According to r2SCAN, sphalerite-type cadmium selenide (+1% biaxial strain in the (110) plane) has an energy relative to the unstrained cell of 1.160 meV/atom and a mean in-plane stress, positive in tension of 0.779 GPa. According to PBEsol, YCu4Zn2 (space group I4/mmm) (+2.25% biaxial strain in the (001) plane) (remark: doubtful: two programs disagree under PBEsol) has an energy relative to the unstrained cell of 10.23 meV/atom.